{"formula": "ordered Ge0.25Si0.75", "sg": "C2/m", "case": "neutral native Si interstitial, 32 atoms per supercell", "xc": "DFT-PBE", "computed E_LUMO − E_HOMO [eV]": 0.000}
{"formula": "Cd2PI", "sg": "R3m", "case": "(11-20) surface, 4.3 Å film", "xc": "DFT (r2SCAN)", "computed Eg [eV]": 2.60}
{"formula": "CoFeCr4B4", "sg": "P4/m", "xc": "DFT-PBEsol", "DOS within ~0.4 eV of EF [states/eV per atom]": 0.888, "spin polarisation of the electronic states near the Fermi level [%]": -7.74, "largest atomic spin magnetic moment [μ_B]": 1.548}
{"formula": "CuAl2O4 (copper(II) aluminate)", "sg": "Fd-3m", "xc": "DFT (r2SCAN)", "net magnetic moment μ [μB per atom]": 0.14}